Simulation summary

DFT (PBEsol) predicts that the (11-20) surface of TaHgS2 (R-3m) (5.0 Å film) has a surface energy of 0.71 J/m². DFT (LDA) gives neutral gallium on the selenium site in a sheet of GaSe (36-atom cell) a net spin moment of the cell of 0.996 μB and a largest spin moment on one atom of 0.263 μB.